Q: What does HSE06 on r²SCAN+rVV10 geometries give for 2H-MoTe2 (P63/mmc) with Ta on 4.17% of the Mo sites (5.4×10²⁰ cm⁻³) (bulk layered crystal, periodic array of neutral dopants, at the undoped r2SCAN+rVV10 lattice, no spin-orbit coupling) (remark: not checked against measurements)?
A: The undoped-host energy of the K conduction-band valley measured from the conduction band minimum is 0.176 eV, the change on doping in the energy of the conduction valley at K relative to the band edge is 0.009 eV, the energy depth of the K valence valley under the valence band edge, undoped host is 0.052 eV and the change on doping in the depth of the valence valley at K below the valence band edge is -0.037 eV.